First-principles data

## Co [P63/mmc], cleavage through a sheet of In on Co sites in the (0001) plane, 4.78 In per nm² or 1 per 4 primitive cells of the plane, neutral cell, cut between atomic planes 1.98 Å apart
DFT-PBEsol results
largest local moment μ_max for a cleavage gap opened by 2.2 Å without relaxation: 1.78 Bohr magnetons
maximum local magnetic moment at large rigid separation: 1.79 Bohr magnetons

## RuAl (ruthenium aluminide) [Pm-3m], free-standing (110) slab, 1.9 nm thick,, 9 atomic layers
RPBE on rescaled r²SCAN geometries results
remark: functionals differ widely on its moments
maximum atomic magnetic moment: 0.00 Bohr magnetons

## Rh (rhodium) [Fm-3m], free-standing [110] nanowire (d = 0.63 nm), 6 atoms per repeat
DFT-r2SCAN results
remark: magnetic here, unlike the bulk, perhaps spuriously; functionals differ widely on its moments; a lower magnetic state may have been missed
maximum atomic magnetic moment: 1.07 Bohr magnetons
minimum atomic magnetic moment m_min (negative when opposite to the largest moment): -1.07 Bohr magnetons
Σμ_i over all atoms in the 6-atom cell: 0.00 Bohr magnetons